Simulation summary

MACE-MPA-0 (machine-learned potential) predicts that Rb2MgI2Cl2 (#139) has a cell volume per atom of 41.8 A^3/atom. r2SCAN+D3(BJ) predicts that GaCl2I (C2/m) (at 6 GPa) has a cell volume per atom of 25.6 A^3/atom. vdW-DF-C09 gives MgTaCu2 (#47) a cell volume per atom of 14.5 A^3/atom. MACE-MPA-0 (machine-learned potential) predicts that Zr3Nb3Ir2 (R32) has a cell volume per atom of 18.6 A^3/atom.